{"compound": "CdSnGe2O4", "space_group": "Cm", "method": "rev-vdW-DF2", "remark": "doubtful", "hole mass (harmonic mean over directions) [m_e]": 1.327}
{"compound": "ordered MgGe0.5Si0.5O3", "space_group": "#146", "method": "PBE+U", "hole mass (harmonic mean over directions) [m_e]": 2.268}
{"compound": "Cu2BaO2", "space_group": "#141", "system": "ε_biax = -3% in the (100) plane", "method": "PW91", "hole mass (harmonic mean over directions) [m_e]": 0.811}
{"compound": "GaAlWO6", "space_group": "P-421m", "method": "r²SCAN", "hole mass (harmonic mean over directions) [m_e]": 1.718}
{"compound": "delafossite CuRhO2", "space_group": "R-3m", "system": "+1.6% uniaxial strain along [1-100]", "method": "r²SCAN", "remark": "doubtful", "hole mass (harmonic mean over directions) [m_e]": 1.975}
{"compound": "ZnCdMgSe3", "space_group": "#156", "system": "same cell size and shape as MgCdZnS3", "method": "PBE+D3(BJ)", "hole mass (harmonic mean over directions) [m_e]": 0.330}
{"compound": "SrCsCl3", "space_group": "#8", "system": "ε_[100] = +1.5%, uniaxial", "method": "PBEsol", "remark": "doubtful", "hole mass (harmonic mean over directions) [m_e]": 2.546}
{"compound": "Lu2TaNbO8", "space_group": "P2", "method": "r²SCAN", "hole mass (harmonic mean over directions) [m_e]": 1.778}
{"compound": "GaScMg3O6", "space_group": "#160", "method": "PBE", "hole mass (harmonic mean over directions) [m_e]": 1.248}
{"compound": "Hf3ZrO8", "space_group": "P-4m2", "method": "WC", "remark": "doubtful", "hole mass (harmonic mean over directions) [m_e]": 1.178}
{"compound": "ordered MgGe0.5Si0.5N2", "space_group": "#7", "method": "PBEsol", "hole mass (harmonic mean over directions) [m_e]": 1.656, "shear modulus (Hill average) [GPa]": 93.05, "Young's modulus (Hill average) [GPa]": 235.2, "Poisson's ratio (Hill average)": 0.264, "longitudinal speed of sound in a polycrystal [km/s]": 8.737}
{"compound": "beta-ZnP2O6", "system": "ε_[100] = -1%, uniaxial", "method": "PBEsol", "hole mass (harmonic mean over directions) [m_e]": 4.342, "energy relative to the unstrained cell [meV/atom]": 0.441, "uniaxial stress, positive in tension [GPa]": -0.706}